With DD-PBE0 on HSE06 geometries, we obtain for a nearest-neighbor B_Mg–v_Mg pair in MgO (magnesium monoxide) (Fm-3m, No. 225) (charge 0, spin 1/2, about Cs symmetry, nucleus: Mg with 6 O at 2.03 to 2.14 Å, 2.14 Å from the atom with the most spin, mean of 2 alike, the lower in isotropic coupling's size of 2 such) (remark: HSE06, which gave the structure, may spread the hole too far) a CQ(²⁵Mg) of -5.30 MHz and an integrated spin magnetization in the atom's Voronoi volume of -0.004 electrons.